Computed values

When LiHSeO3 (P212121) is calculated with r2SCAN, the effective LO phonon energy ħω_LO is 54 meV. When FeSi2 (Cmce) is calculated with r2SCAN, the effective LO phonon energy ħω_LO is 57 meV. When Hg6Si2O7 (C2/m) is calculated with r2SCAN, the effective LO phonon energy ħω_LO is 36 meV. When BaTe (Pm-3m) is calculated with r²SCAN+rVV10 and r²SCAN, the effective LO phonon energy ħω_LO is 17 meV.